{"formula": "(0001) Sn2Pd4Mg surface", "sg": "R-3m, no. 166", "case": "7.2 Å film", "xc": "r2SCAN", "surface energy per unit area [J/m^2]": 0.72}
{"formula": "TaHf2S2Se4", "sg": "P3m1, no. 156", "case": "neutral missing Se atom (v(Se)) (site 4 of 4), 36-atom cell, from the pure elements", "xc": "vdW-DF", "remark": "doubtful: it includes the strain energy of another functional's geometry", "formation energy E_f [eV]": 2.05}
{"formula": "HgAgPS4", "sg": "Pc, no. 7", "case": "Te incorporated on the S sublattice (Te(S)) (site 1 of 4), 1 in 16", "xc": "r2SCAN", "lattice parameter along the a axis [angstrom]": 6.359, "b lattice parameter [angstrom]": 6.594, "cell length c [angstrom]": 9.876, "mean distance between the dopant and the closest atom [angstrom]": 2.462, "relative change in mean atomic volume [%]": 3.138}
{"formula": "(100) CdCaBaSb2 surface", "sg": "Cmc21, no. 36", "case": "9.4 Å film", "xc": "LDA", "ionization potential (IP) [eV]": 4.01}
{"formula": "(110) In4Ag surface", "sg": "I4/mmm, no. 139", "case": "7.0 Å film", "xc": "LDA", "remark": "doubtful", "N(E) within ~0.2 eV of E_F [states/eV per atom]": 0.463}
{"formula": "(100) GaIn4P2As3 surface", "sg": "C2, no. 5", "case": "14.0 Å film", "xc": "r2SCAN", "electron affinity (EA) [eV]": 3.57}
{"formula": "delta-Al3Pd2", "case": "Cu incorporated on the Al sublattice (Cu(Al)) (11-fold site), 11.1% Cu", "xc": "optB88-vdW", "N(E) within ~0.4 eV of E_F [states/eV per atom]": 0.310}
{"formula": "CaFeO2", "sg": "P4/mmm", "xc": "r2SCAN+SOC", "N(E) within ~0.4 eV of E_F [states/eV per atom]": 0.604, "maximum spin magnetic moment on a single atom [μB]": 3.669, "magnitude of the largest atomic orbital magnetic moment [μB]": 0.094}